With HSE06 hybrid DFT, we obtain for F_{i}-Ba_{Hf} in monoclinic hafnium oxide (charge 0, spin 1/2, about C1 symmetry, nucleus: O with 2 Hf at 2.08 to 2.23 Å, 1 O at 2.33 Å and 1 Ba at 2.43 Å, with the most spin) (remark: a lower, rearranged state exists) an isotropic hyperfine parameter a for ¹⁷O of -52.1 MHz, an axial component of the ¹⁷O hyperfine tensor, (A∥ − A_iso)/2 of -113 MHz, an eQV_zz/h at the ¹⁷O nucleus of -12.6 MHz, an electric field gradient asymmetry parameter of 0.14, an integrated spin magnetization in the atom's Voronoi volume of 0.728 electrons and a local s-channel spin population (PAW-sphere projection) of 0.012 electrons.

Calculations on Y_{Al}-Ga_{Al} in α-alumina (space group R-3c) (charge +1, spin 1/2, about C1 symmetry, nucleus: O with 4 Al at 1.87 to 2.02 Å, 2.43 Å from the atom with the most spin) with r2SCAN on HSE06 geometries (remark: in a test radical the isotropic part was over 25% off the all-electron value) yield an isotropic hyperfine parameter a for ¹⁷O of -24.5 MHz and an axial component of the ¹⁷O hyperfine tensor, (A∥ − A_iso)/2 of -26.1 MHz.